Simulation summary

Q: What does HSE06 hybrid DFT give for Ta2NbN3 [P-62c]?
A: The lowest optical phonon frequency at Γ (imaginary shown as negative) is 157.4 1/cm.

Q: What does DFT (PBEsol) give for In5NP2As2 [R3m] (at 3 GPa) (remark: without LO-TO splitting)?
A: The maximum zone-center phonon frequency (no LO-TO splitting) is 511 1/cm.

Q: What does PET-MAD-S 1.6 (machine-learned potential) give for LaPdAs2 [R-3m] (remark: doubtful: it relaxed to a cell whose proportions differ from the given one's by over 8%)?
A: The lowest optical phonon frequency at Γ (imaginary shown as negative) is 79.10 1/cm.

Q: What does DD-RSH-CAM give for KN3 [P4/mmm]?
A: The calculated energy band gap is 7.3 eV.

Q: What does DFT (PBEsol) give for KNaO [Cmce]?
A: The atomic volume is 20 A^3/atom.

Task: estimate the HSE06 hybrid DFT result for La2CoGa [R3m].
Answer: enthalpy of formation -0.2 eV atom⁻¹

Q: What does r2SCAN meta-GGA give for CuPbBi [F-43m]?
A: The near-Fermi-level density of states (DOS, window half-width ≈ 0.2 eV) is 0.277 states/eV per atom, the mean Fermi velocity ⟨v_F⟩ is 5.461 10⁵ m/s, the G_H is 14.35 GPa, the modulus of elasticity (Hill average) is 39.86 GPa, the elastic stiffness c11 is 111.2 GPa and the elastic stiffness c12 is 34.08 GPa.

Q: What does DFT (PBEsol) give for Cs2CaGeCl6 [Fm-3m]?
A: The conduction-band effective mass is 0.53 m0.

Q: What does MACE-MPA-0 (machine-learned potential) give for KBe4Sb3 [P4/mmm]?
A: The bulk modulus K is 41 GPa.

Q: What does r2SCAN meta-GGA give for CdZn3SiO6 [R3m]?
A: The atomic volume is 11 A^3/atom.

Q: What does DFT-LDA give for MgCd2ZnTe4 [P-42m]?
A: The conduction-band effective mass is 0.08 m0.

Task: estimate the DFT (PBEsol) result for La2O2Te [P-3m1].
Answer: crystal density 6.652 g/cm3, average nearest-neighbor distance ⟨d_NN⟩ 2.552 Å, unit-cell edge length a 4.099 Å, unit-cell edge length c 7.503 Å and ⟨d_NN⟩ (La site, 4-fold coordination) 2.425 Å

Task: estimate the WC result for BaS2 [Immm].
Answer: enthalpy of formation -1.6 eV atom⁻¹

Q: What does LAK give for La3YNi4 [Cm] (remark: doubtful: it includes the strain energy of another functional's geometry)?
A: The energy of mixing ΔE_mix (reference states: LaNi and YNi, both in space group Cmcm) is 10.10 meV/atom.

Q: What does MS-PBEl give for CaCuO2 [P4/mmm]?
A: The near-Fermi-level density of states (DOS, window half-width ≈ 0.2 eV) is 0.173 states/eV per atom and the mean Fermi velocity ⟨v_F⟩ is 6.878 10⁵ m/s.

Q: What does DD-PBE0+SOC give for PbNb2O6 [C2/m]?
A: The calculated energy band gap is 4.0 eV.